Calculated properties

Q: What does DFT-HSE06 give for cubic GaCuPtMg [No. 216]?
A: The bulk modulus B is 127 GPa.

Q: What does MACE-MPA-0 (machine-learned potential) give for tetragonal GaInBaTe4 [No. 111]?
A: The bulk modulus B is 17 GPa.

Task: estimate the PET-OMAD-S (machine-learned potential) result for hexagonal AlPtCa [No. 189].
Answer: bulk modulus B 91 GPa

Q: What does DFT-PBEsol give for rhombohedral K3PS3 [No. 160]?
A: The bulk modulus B is 18 GPa.

Q: What does DFT-PBEsol give for monoclinic Sn2PbMgTe4 [No. 10]?
A: The bulk modulus B is 47 GPa.

Q: What does DFT-PBEsol give for rhombohedral Ir2Nb3Ti3 [No. 155]?
A: The bulk modulus B is 213 GPa.

Q: What does DFT-PBEsol give for Sc2TiZn6 [P6/mmm]?
A: The bulk modulus B is 96 GPa.

Task: estimate the DFT-PBEsol result for Cu2GaAlO4 [Pmma].
Answer: bulk modulus B 174 GPa

Q: What does DFT-PBEsol give for orthorhombic HfCdCu2Se2Te2 [No. 42]?
A: The bulk modulus B is 59 GPa.

Q: What does DFT-PBEsol give for RbAlSi [P-6m2]?
A: The bulk modulus B is 33 GPa.

Task: estimate the SevenNet-l3i5 (machine-learned potential) result for Cs5AuO2S [P4/mmm].
Answer: bulk modulus B 20 GPa

Q: What does DFT-PBEsol give for hexagonal CuLaAs [No. 187]?
A: The bulk modulus B is 94 GPa.

Task: estimate the DFT-PBEsol result for CaMg3 [Fm-3m].
Answer: bulk modulus B 32 GPa

Q: What does SG4 give for KRb2TlCl6 [R-3]?
A: The bulk modulus B is 13 GPa.

Task: estimate the DFT-PBEsol result for ZrAuAl2 [P4/mmm].
Answer: bulk modulus B 129 GPa

Task: estimate the rev-vdW-DF2 result for monoclinic ordered AlSe0.5S0.5 [No. 8].
Answer: bulk modulus B 23 GPa